Calculated properties

orthorhombic WP₂, Zr_W center, 1-in-12 replacement; DFT (LDA) (remark: doubtful: it includes the strain energy of another functional's geometry); ΔE_sub -0.9 eV